Calculated properties

low-density amorphous InGaZnO4 (4.75 g/cm³) with one O atom replaced by N (O site with d(O–Zn) = 2.06 Å and d(O–In) = 2.07, 2.09 Å in the defect-free cell) was studied in HSE06 (relaxed in HSE06) (remark: a learned potential made the glass; not checked against measurements, and a related check on crystals missed; one site in one model), where its reaction energy of filling the O vacancy (negative if favourable) (from ½N2, charge 0 when empty and -1 when filled, Fermi level at the conduction band minimum) equals 1.24 eV and its reaction energy of filling the O vacancy (negative if favourable) (from ½N2, charge +2 when empty and -1 when filled, Fermi level at the conduction band minimum) equals -0.06 eV.

Within scalar-relativistic MP2, an isolated system of one neutral neon atom and one neutral yttrium atom (lowest potential curve found, separated-atom asymptote set to zero) (remark: not checked against measurements) is found to have an interaction energy (0.7 Å apart) of 273.5 eV, an interaction energy (0.8 Å apart) of 164.1 eV, an interaction energy (1.1 Å apart) of 46.17 eV, an interaction energy (1.2 Å apart) of 31.30 eV, an interaction energy (1.3 Å apart) of 21.08 eV and an interaction energy (1.4 Å apart) of 14.08 eV.

The reaction B-N + NH3 → B-NH2 + H-N of one molecule with one B-N bond in amorphous sp²-BN (mean value for 3 representative bonds) was studied in PBE0-D3(BJ) on r²SCAN+rVV10 geometries (remark: the same calculation in r2SCAN+rVV10 missed its lab check on reaction energies; the glass is a bond-switching model; at some sites the attacked bond doesn't fully break), where its reaction energy (from the free gas and the empty glass, negative if favourable) equals -0.10 eV.

Er-doped wurtzite AlN with Er on 25% of cation sites (fully relaxed, single Al36Er12N48 SQS) was studied in r²SCAN+rVV10, where its mean Bader charge of Al equals 2.49 e, its mean Bader charge of Er equals 1.90 e and its mean Bader charge of N equals -2.34 e.

Within LAK on r²SCAN geometries, a Ga atom (neighbours O at 1.81, 1.86, 1.87 and 1.89 Å; nearest metal Ga at 3.09 Å; 5.15 Å from the defect) at an O vacancy holding one H (charge 0; as H on metal; the missing O was bonded to 2 Ga and 1 Zn; nearest metals Ga at 1.6 Å, Ga at 1.8 Å, Zn at 2.2 Å, Ga at 2.9 Å and Ga at 3.1 Å) in amorphous Ga-Zn-O with Ga:Zn = 5:1 (remark: not checked against measurements; a learned potential made the glass; it may ionize in a larger cell; the isotropic part lacks core polarization; this form is never the stable one in HSE06) is found to have an isotropic ⁶⁹Ga hyperfine coupling of 152 MHz, a principal ⁶⁹Ga hyperfine value (smallest in size) of 149 MHz, a principal ⁶⁹Ga hyperfine value (middle in size) of 150 MHz and a principal ⁶⁹Ga hyperfine value (largest in size) of 157 MHz.

Within rev-vdW-DF2, an ordered monolayer of the phosphonic acid C12H11O3P (R-PO(OH)2 → RPO3H* + ½ H2, R = biphenyl-4-yl) on (111) face of bare copper (5.21 molecules/nm², 2 per cell) (remark: this kind of calculation missed its lab check) is found to have a monolayer thickness (from the uncoated surface's top atom to the molecules', not counting H) of 11.4 Å.

Within ωB97M-V/C-PCM//B3LYP-D4 with no outer waters and a literature proton hydration energy, the deprotonation of aqueous [In(OH)3(H2O)3] to give [In(OH)4]⁻, 2 H2O and H⁺ (remark: the same calculation in ωB97M-V/SMD missed its lab check) is found to have a pKa at 25 °C of 6.5.

polar orthorhombic ZrO2 (space group 29) with cation-site La at 6.25% and compensating O vacancies on 1.56% of the O sublattice (ε_biax = 0%, (001) film, one Zr30La2O63 SQS, monodomain, axes: 1 long, 3 along P (P = 0 in fluorite)) was studied in r²SCAN (remark: not checked against measurements), where its elastic constant C11 equals 318 GPa, its elastic constant C22 equals 351 GPa, its elastic constant C33 equals 356 GPa, its elastic constant C23 equals 120 GPa, its elastic constant C13 equals 98 GPa and its elastic constant C12 equals 123 GPa.

The reaction O-H* + Hf(MeCp)2Me(OMe) → O-Hf(MeCp)2Me* + MeOH (Hf(MeCp)2Me(OMe) = methoxo(methyl)bis(methylcyclopentadienyl)hafnium) at a full inhibitor layer of bis(dimethylamino)dimethylsilane (bound by SiMe2(NMe2)2 + H* → SiC4H12N* + C2H7N; 2.1 per nm²), less one molecule per cell, on a-SiO2 slab with 4.1 surface OH per nm² (1.45 nm² slab cell, gas phase at 10 Pa) was studied in transition-state theory on r²SCAN+rVV10 (remark: not checked against measurements; one patch of a glass that a learned potential made; the reference layer relaxed to a lower form; the slab has a lower form; with estimated vibrations), where its Arrhenius activation energy of the reaction from the adsorbed state (250 °C) equals 0.71 eV, its log10 of the prefactor of the reaction from the adsorbed state in s⁻¹ (250 °C) equals 11.2, its log10 of the rate constant of the reaction from the adsorbed state in s⁻¹ (250 °C) equals 4.3, its log10 of the reverse rate constant in s⁻¹ (250 °C) equals 11.4 and its log10 of the reaction probability per collision (250 °C) equals -6.5.

gaseous Zn2(C6H14NO)2(Et)2 in the saturated vapor over solid Zn2(C6H14NO)2(Et)2 (C6H14NO has SMILES CC([O-])CCN(C)C) (molecular crystal, space group P-1, Z = 2 in the primitive cell) was studied in r²SCAN-D4//rev-vdW-DF2 (remark: the same calculation in rev-vdW-DF2 missed its lab check on differences between like compounds; melting and decomposition are ignored; this method overstates metal-organics' vapor pressures, on average over tenfold; the volume may be wrong, to judge by measurements), where its mole fraction (at the temperature where the vapor pressure is 1 Torr) equals 1.

Within RPBE//r²SCAN+rVV10, the removal of one surface atom as Ir(g) on S/Ir(111) with 11.8 S atoms nm⁻² adsorbed on the originally clean surface (periodic surface cell, 0.76 nm² in area) (remark: not checked against measurements; a rebuilt layer, which a real surface needn't reach; an upper bound) is found to have a removal energy (at the easiest site found, with any ligands taken from the surface) of 7.05 eV.

a (0001)-cut slab of B4 (wurtzite, P63mc) ZnO with 6 cationic layers and vacuum on both sides (bare, faces named by its polarization as cut) was studied in r²SCAN+rVV10 (remark: this method missed its lab check; the film left that phase as it relaxed, and what it became depends on the search), where its change from the bulk in the spacing between cation layers 1 and 2 (counted from the polarization's positive face) equals -9.1 %, its change from the bulk in the spacing between cation layers 2 and 3 (counted from the polarization's positive face) equals -7.0 %, its change from the bulk in the spacing between cation layers 3 and 4 (counted from the polarization's positive face) equals -7.7 %, its change from the bulk in the spacing between cation layers 4 and 5 (counted from the polarization's positive face) equals -7.1 % and its change from the bulk in the spacing between cation layers 5 and 6 (counted from the polarization's positive face) equals -9.0 %.